First-principles data

| Formula | System | Functional | Remark | Result |
|---|---|---|---|---|
| crystalline InGaZnO$_{4}$ (R3m) containing 4.9×10²⁰ cm⁻³ of substitutional Ti on 4% of the Ga positions | crystal with Ga and Zn in separate layers, periodic array of neutral dopants, at the undoped r2SCAN lattice, site symmetry 3m | DFT-r2SCAN | not checked against measurements | interatomic distance from Ti averaged over its first nearest neighbors (1NN) 1.906 Å; smallest interatomic separation between Ti and its nearest neighbors (NN) 1.868 Å; longest bond distance from Ti to its first coordination shell 1.975 Å; distance of Ti from the ideal lattice position 0.01 Å; mean NN distance d$_{NN}$ of the replaced atom (undoped host) 1.932 Å |
| titanium-doped R3m InGaZnO$_{4}$ with a dopant concentration of 3.1×10²¹ cm⁻³ (25% of the zinc sites) | crystal with Ga and Zn in separate layers, periodic array of neutral dopants, at the undoped r2SCAN lattice, site symmetry 3m | DFT-r2SCAN | not checked against measurements | interatomic distance from Ti averaged over its first nearest neighbors (1NN) 2.018 Å; smallest interatomic separation between Ti and its nearest neighbors (NN) 1.947 Å; longest bond distance from Ti to its first coordination shell 2.252 Å; distance of Ti from the ideal lattice position 0.11 Å; total spin moment per impurity 1.03 μB; mean NN distance d$_{NN}$ of the replaced atom (undoped host) 1.987 Å |
| crystalline InGaZnO$_{4}$ (R3m) containing 7.7×10²⁰ cm⁻³ of substitutional Ti on 6.25% of the In positions | crystal with Ga and Zn in separate layers, periodic array of neutral dopants, at the undoped r2SCAN lattice, site symmetry 3m | DFT-r2SCAN | not checked against measurements | interatomic distance from Ti averaged over its first nearest neighbors (1NN) 2.019 Å; smallest interatomic separation between Ti and its nearest neighbors (NN) 1.960 Å; longest bond distance from Ti to its first coordination shell 2.078 Å; distance of Ti from the ideal lattice position 0.09 Å; mean NN distance d$_{NN}$ of the replaced atom (undoped host) 2.188 Å |